Within r2SCAN+rVV10, the (001) surface plane of HfTa2Ge6 (space group C222) (thickness t = 20.5 Å) is found to have a density of states within about 0.2 eV of the Fermi level of 0.433 states/eV per atom. Within DFT (PBEsol), a S dopant on a P site (S_{P}) (site 2 of 2) in Ti2P (space group P31m) (site fraction 1/9) (remark: doubtful) is found to have a density of states within about 0.4 eV of the Fermi level of 0.791 states/eV per atom. ordered Sn0.5Ge0.25Si0.25 (space group P3m1) was studied in PBE+D3 (remark: doubtful: it includes the strain energy of another functional's geometry), where its formation energy equals 0.1 eV per atom. The (11-20) surface of NaMoSO (space group R3m) (6.1 Å film) was studied in DFT (PBEsol), where its work function equals 3.1 eV.